Simulation summary

According to SevenNet-l3i5 (machine-learned potential), SrIrZn2 (space group R3m, rhombohedral) (-1.5% biaxial strain in the (0001) plane) has a lowest Γ-point phonon frequency excluding acoustic modes (imaginary reported as negative) of 64.35 1/cm.
According to DFT (PBEsol), Mg2CdZnO4 (space group R3m, rhombohedral) has a direction-averaged hole mass mh (harmonic mean) of 1.122 m_e, a GH of 77.42 GPa, a Hill Young's modulus EH of 199.9 GPa, a C11 of 266.6 GPa and a C12 of 104.5 GPa.